Computed values

According to MACE-MPA-0 (machine-learned potential), tetragonal AgCd2GaS4 [I-42m, no. 121] has a G_Hill of 16.68 GPa, an isotropic Young's modulus in the Voigt–Reuss–Hill (VRH) scheme of 45.23 GPa, an elastic stiffness coefficient c11 of 64.39 GPa, an elastic stiffness coefficient c12 of 46.95 GPa, an elastic stiffness coefficient c13 of 45.67 GPa and an elastic stiffness coefficient c33 of 63.95 GPa.

At the PET-OMat-S (machine-learned potential) level, tetragonal Zr8Co3Ni [P422, no. 89] shows a G_Hill of 15.96 GPa, an isotropic Young's modulus in the Voigt–Reuss–Hill (VRH) scheme of 45.57 GPa, a maximum zone-centre vibrational frequency of the computational cell of 211.2 cm⁻¹, an energy of mixing ΔE_mix (reference states: Zr2Co and Zr2Ni, both in space group I4/mcm) of 2.000 meV per atom, a ν_VRH of 0.428 and a longitudinal acoustic velocity (polycrystalline average) of 4.188 km/s.

At the PET-MAD-S 1.6+D3(BJ) (machine-learned potential) level, trigonal TeAsBr [P3m1, no. 156] shows a G_Hill of 15.61 GPa, an isotropic Young's modulus in the Voigt–Reuss–Hill (VRH) scheme of 38.44 GPa, an elastic stiffness coefficient c11 of 63.37 GPa, an elastic stiffness coefficient c12 of 16.47 GPa, an elastic stiffness coefficient c13 of 11.18 GPa and an elastic stiffness coefficient c33 of 28.05 GPa.

According to PBEsol, InGa2Sb3 [Imm2] has a G_Hill of 26.45 GPa, an isotropic Young's modulus in the Voigt–Reuss–Hill (VRH) scheme of 67.07 GPa, a ν_VRH of 0.268, a calculated Vickers hardness (empirical relation) of 3.994 GPa, a longitudinal acoustic velocity (polycrystalline average) of 3.849 km/s and a S-wave velocity of the polycrystalline material of 2.168 km/s.

According to PET-OMAD-S (machine-learned potential), monoclinic PbCd3Se2Te2 [Cm, no. 8] has a G_Hill of 10.22 GPa, an isotropic Young's modulus in the Voigt–Reuss–Hill (VRH) scheme of 27.60 GPa, a ν_VRH of 0.349, a longitudinal acoustic velocity (polycrystalline average) of 2.667 km/s, a S-wave velocity of the polycrystalline material of 1.283 km/s and an elastic Debye temperature θD of 135.3 K.

At the PET-MAD-S 1.6 (machine-learned potential) level, trigonal Sc4Al2CN [P-3m1, no. 164] shows a G_Hill of 61.05 GPa, an isotropic Young's modulus in the Voigt–Reuss–Hill (VRH) scheme of 148.9 GPa, an elastic stiffness coefficient c11 of 170.4 GPa, an elastic stiffness coefficient c12 of 54.24 GPa, an elastic stiffness coefficient c13 of 35.78 GPa and an elastic stiffness coefficient c33 of 205.7 GPa.

At the PET-OMAD-S (machine-learned potential) level, Mo3Cu [Cmmm] shows a G_Hill of 79.43 GPa, an isotropic Young's modulus in the Voigt–Reuss–Hill (VRH) scheme of 213.7 GPa, a ν_VRH of 0.345, a longitudinal acoustic velocity (polycrystalline average) of 5.770 km/s, a S-wave velocity of the polycrystalline material of 2.804 km/s and an elastic Debye temperature θD of 385.2 K.

According to PET-OMat-S (machine-learned potential), orthorhombic Bi2OSe2 [Cmc2_1, no. 36] has a G_Hill of 23.24 GPa, an isotropic Young's modulus in the Voigt–Reuss–Hill (VRH) scheme of 56.39 GPa, a ν_VRH of 0.213, a longitudinal acoustic velocity (polycrystalline average) of 2.879 km/s, a S-wave velocity of the polycrystalline material of 1.738 km/s and an elastic Debye temperature θD of 194.2 K.

According to MACE-MPA-0 (machine-learned potential), NaLi2Nb3O6 [Cm] has a G_Hill of 71.01 GPa, an isotropic Young's modulus in the Voigt–Reuss–Hill (VRH) scheme of 184.6 GPa, a maximum zone-centre vibrational frequency of the computational cell of 542.9 cm⁻¹, an energy of mixing ΔE_mix (reference states: LiNbO2 and NaNbO2, both in space group R3m) of 19.17 meV per atom, a ν_VRH of 0.300 and a longitudinal acoustic velocity (polycrystalline average) of 6.795 km/s.

At the PET-MAD-S 1.6 (machine-learned potential) level, cubic Pd7Hg [Fm-3m, no. 225] shows a G_Hill of 42.52 GPa, an isotropic Young's modulus in the Voigt–Reuss–Hill (VRH) scheme of 117.1 GPa, an elastic stiffness coefficient c11 of 191.3 GPa, an elastic stiffness coefficient c12 of 142.4 GPa, an elastic stiffness coefficient c44 of 61.54 GPa and a ν_VRH of 0.377.

At the PET-OMat-S (machine-learned potential) level, orthorhombic LaRuC2 [Cmcm, no. 63] shows a G_Hill of 65.86 GPa, an isotropic Young's modulus in the Voigt–Reuss–Hill (VRH) scheme of 170.8 GPa, a ν_VRH of 0.297, a longitudinal acoustic velocity (polycrystalline average) of 5.492 km/s, a S-wave velocity of the polycrystalline material of 2.952 km/s and an elastic Debye temperature θD of 402.4 K.

According to PET-MAD-S 1.6 (machine-learned potential), Nb2TiC3 [Immm] has a G_Hill of 180.8 GPa, an isotropic Young's modulus in the Voigt–Reuss–Hill (VRH) scheme of 436.8 GPa, a ν_VRH of 0.208, a longitudinal acoustic velocity (polycrystalline average) of 8.468 km/s, a S-wave velocity of the polycrystalline material of 5.141 km/s and an elastic Debye temperature θD of 762.4 K.

According to PET-OMat-S (machine-learned potential), rhombohedral V2GaC [R3m, no. 160] has a G_Hill of 118.0 GPa, an isotropic Young's modulus in the Voigt–Reuss–Hill (VRH) scheme of 284.9 GPa, an elastic stiffness coefficient c11 of 312.0 GPa, an elastic stiffness coefficient c12 of 69.50 GPa, an elastic stiffness coefficient c13 of 103.2 GPa and an elastic stiffness coefficient c33 of 286.2 GPa.

At the SevenNet-l3i5 (machine-learned potential) level, rhombohedral Ti2YS [R3m, no. 160] shows a G_Hill of 20.25 GPa, an isotropic Young's modulus in the Voigt–Reuss–Hill (VRH) scheme of 55.14 GPa, an elastic stiffness coefficient c11 of 101.0 GPa, an elastic stiffness coefficient c12 of 61.37 GPa, an elastic stiffness coefficient c13 of 44.37 GPa and an elastic stiffness coefficient c33 of 96.57 GPa.

According to PET-MAD-S 1.6 (machine-learned potential), rhombohedral Mg3Au3Ge [R-3m, no. 166] has a G_Hill of 23.04 GPa, an isotropic Young's modulus in the Voigt–Reuss–Hill (VRH) scheme of 62.52 GPa, an elastic stiffness coefficient c11 of 110.2 GPa, an elastic stiffness coefficient c12 of 64.50 GPa, an elastic stiffness coefficient c13 of 44.74 GPa and an elastic stiffness coefficient c33 of 126.3 GPa.

According to PBEsol, Rb2MgCdF6 [Fm-3m] has a G_Hill of 33.64 GPa, an isotropic Young's modulus in the Voigt–Reuss–Hill (VRH) scheme of 86.65 GPa, an elastic stiffness coefficient c11 of 125.5 GPa, an elastic stiffness coefficient c12 of 39.39 GPa and an elastic stiffness coefficient c44 of 28.51 GPa.

At the PET-OMat-S (machine-learned potential) level, HfNbTi2C4 [P2/m] shows a G_Hill of 173.1 GPa, an isotropic Young's modulus in the Voigt–Reuss–Hill (VRH) scheme of 422.3 GPa, a ν_VRH of 0.220, a longitudinal acoustic velocity (polycrystalline average) of 7.876 km/s, a S-wave velocity of the polycrystalline material of 4.720 km/s and an elastic Debye temperature θD of 697.1 K.

According to PET-OMat-S+D3(BJ) (machine-learned potential), tetragonal HfZrN2O [I4mm, no. 107] has a G_Hill of 35.16 GPa, an isotropic Young's modulus in the Voigt–Reuss–Hill (VRH) scheme of 98.19 GPa, an elastic stiffness coefficient c11 of 184.2 GPa, an elastic stiffness coefficient c12 of 139.7 GPa, an elastic stiffness coefficient c13 of 130.8 GPa and an elastic stiffness coefficient c33 of 263.4 GPa.

At the MACE-MPA-0 (machine-learned potential) level, CsRbThSrS4 [P2/m] shows a G_Hill of 20.25 GPa, an isotropic Young's modulus in the Voigt–Reuss–Hill (VRH) scheme of 51.05 GPa, a ν_VRH of 0.261, a longitudinal acoustic velocity (polycrystalline average) of 3.813 km/s, a S-wave velocity of the polycrystalline material of 2.170 km/s and an elastic Debye temperature θD of 225.8 K.

According to PET-OMAD-S (machine-learned potential), tetragonal Cu2InBSe4 [I-4, no. 82] has a G_Hill of 30.05 GPa, an isotropic Young's modulus in the Voigt–Reuss–Hill (VRH) scheme of 79.40 GPa, a maximum zone-centre vibrational frequency of the computational cell of 519.0 cm⁻¹, an energy of mixing ΔE_mix (reference states: CuInSe2 and CuBSe2, both in space group I-42d) of 27.16 meV per atom, a ν_VRH of 0.321 and a longitudinal acoustic velocity (polycrystalline average) of 4.413 km/s.

According to PBEsol, cadmium telluride (CdTe) has a G_Hill of 14.03 GPa, an isotropic Young's modulus in the Voigt–Reuss–Hill (VRH) scheme of 37.84 GPa, an elastic stiffness coefficient c11 of 52.95 GPa, an elastic stiffness coefficient c12 of 35.96 GPa and an elastic stiffness coefficient c44 of 19.64 GPa. Experiment gives CdTe (F-43m) a shear modulus of 13.9 GPa (polycrystal), a Young's modulus of 38.4 GPa, a C11 of 55.7 GPa (zincblende, 77 K), a C12 of 36.81 GPa (zincblende, 298 K) and a C44 of 19.6 GPa (zinc blende).

At the PBEsol level, trigonal MgCo3Mn6O16 [P3m1, no. 156] (remark: not the ground state) shows a G_Hill of 67.76 GPa, an isotropic Young's modulus in the Voigt–Reuss–Hill (VRH) scheme of 179.8 GPa, a maximum zone-centre vibrational frequency of the computational cell of 691.0 cm⁻¹, a largest on-site spin moment of 2.517 μB, a ν_VRH of 0.327 and a longitudinal acoustic velocity (polycrystalline average) of 7.212 km/s.

According to PET-MAD-S 1.6 (machine-learned potential), rhombohedral Hf2GaC [R-3m, no. 166] has a G_Hill of 95.16 GPa, an isotropic Young's modulus in the Voigt–Reuss–Hill (VRH) scheme of 231.7 GPa, an elastic stiffness coefficient c11 of 297.2 GPa, an elastic stiffness coefficient c12 of 65.46 GPa, an elastic stiffness coefficient c13 of 48.42 GPa and an elastic stiffness coefficient c33 of 311.9 GPa.

At the PET-OMat-S+D3(BJ) (machine-learned potential) level, monoclinic ordered SiTe1.5S0.5 [Cm, no. 8] shows a G_Hill of 6.90 GPa, an isotropic Young's modulus in the Voigt–Reuss–Hill (VRH) scheme of 17.82 GPa, a maximum zone-centre vibrational frequency of the computational cell of 501.2 cm⁻¹ and a ν_VRH of 0.291.

According to PET-OMat-S (machine-learned potential), La2Pd3NiAl2 [P3m1] has a G_Hill of 29.17 GPa, an isotropic Young's modulus in the Voigt–Reuss–Hill (VRH) scheme of 78.18 GPa, an elastic stiffness coefficient c11 of 137.7 GPa, an elastic stiffness coefficient c12 of 69.52 GPa, an elastic stiffness coefficient c13 of 55.39 GPa and an elastic stiffness coefficient c33 of 107.5 GPa.

At the MACE-MPA-0 (machine-learned potential) level, tetragonal MgScSi2 [P4/mmm, no. 123] shows a G_Hill of 44.91 GPa, an isotropic Young's modulus in the Voigt–Reuss–Hill (VRH) scheme of 112.7 GPa, an elastic stiffness coefficient c11 of 110.9 GPa, an elastic stiffness coefficient c12 of 51.03 GPa, an elastic stiffness coefficient c13 of 52.96 GPa and an elastic stiffness coefficient c33 of 162.4 GPa.

According to PET-MAD-S 1.6+D3(BJ) (machine-learned potential), MgCd5S3Se3 [P3m1] has a G_Hill of 15.72 GPa, an isotropic Young's modulus in the Voigt–Reuss–Hill (VRH) scheme of 43.16 GPa, an elastic stiffness coefficient c11 of 78.92 GPa, an elastic stiffness coefficient c12 of 47.47 GPa, an elastic stiffness coefficient c13 of 42.03 GPa and an elastic stiffness coefficient c33 of 85.98 GPa.

According to Stillinger-Weber (force field), triclinic Zn5CdS2Se4 [P1, no. 1] has a G_Hill of 33.03 GPa, an isotropic Young's modulus in the Voigt–Reuss–Hill (VRH) scheme of 86.06 GPa, a ν_VRH of 0.303, a longitudinal acoustic velocity (polycrystalline average) of 4.827 km/s, a S-wave velocity of the polycrystalline material of 2.568 km/s and an elastic Debye temperature θD of 302.0 K.

According to PET-MAD-S 1.6 (machine-learned potential), SrPt2Al [R-3m] has a G_Hill of 36.57 GPa, an isotropic Young's modulus in the Voigt–Reuss–Hill (VRH) scheme of 94.54 GPa, an elastic stiffness coefficient c11 of 162.5 GPa, an elastic stiffness coefficient c12 of 64.27 GPa, an elastic stiffness coefficient c13 of 33.66 GPa and an elastic stiffness coefficient c33 of 115.1 GPa.

At the PET-MAD-S 1.6+D3(BJ) (machine-learned potential) level, tetragonal KLiAgVTe4 [I-4, no. 82] shows a G_Hill of 8.77 GPa, an isotropic Young's modulus in the Voigt–Reuss–Hill (VRH) scheme of 23.46 GPa, an elastic stiffness coefficient c11 of 45.36 GPa, an elastic stiffness coefficient c12 of 28.96 GPa, an elastic stiffness coefficient c13 of 18.10 GPa and an elastic stiffness coefficient c33 of 21.69 GPa.

According to PET-OMat-S+D3(BJ) (machine-learned potential), orthorhombic ordered Mg0.5Zn0.5Se [Pna2_1, no. 33] has a G_Hill of 19.80 GPa, an isotropic Young's modulus in the Voigt–Reuss–Hill (VRH) scheme of 53.12 GPa, a maximum zone-centre vibrational frequency of the computational cell of 303.8 cm⁻¹, a ν_VRH of 0.341, a longitudinal acoustic velocity (polycrystalline average) of 4.407 km/s and a S-wave velocity of the polycrystalline material of 2.162 km/s.

At the SevenNet-0 (machine-learned potential) level, tetragonal Sr8CoIrAu2 [I4/mmm, no. 139] shows a G_Hill of 9.63 GPa, an isotropic Young's modulus in the Voigt–Reuss–Hill (VRH) scheme of 25.61 GPa, a maximum zone-centre vibrational frequency of the computational cell of 131.3 cm⁻¹, an energy of mixing ΔE_mix (reference states: Sr4IrAu and Sr4CoAu, both in space group P4/mmm) of -3.424 meV per atom, a ν_VRH of 0.329 and a longitudinal acoustic velocity (polycrystalline average) of 2.702 km/s.